First-principles data

Crystal & Space group & Case & Theory & Surface energy [J/m²] \\
\hline
Er2RuIr & P4/mmm & (111) surface & r2SCAN meta-GGA & 1.93 \\